[HSE06] zinc-blende CdS [F-43m], interstitial Cl: r_min(Cl–S), charge state q = +1 = 2.08 Å, r_min(Cl–Cd), charge state q = -1 = 2.56 Å
[DD-RSH-CAM] 2H-MoS2 [P63/mmc], interstitial Cl: r_min(Cl–S), charge state q = +1 = 1.91 Å, r_min(Cl–S), charge state q = -1 = 2.62 Å